Simulation summary

CF$_{2}$C(O)O/Rh(211) was studied in rev-vdW-DF2, where its nearest-neighbour O_ads–Rh_surf distance equals 2.10 angstrom, its nearest-neighbour C_ads–Rh_surf distance equals 2.08 angstrom, its internal O-C bond length of the adsorbate equals 1.27 angstrom, its internal C-C bond length of the adsorbate equals 1.54 angstrom and its internal C-F bond length of the adsorbate equals 1.38 angstrom.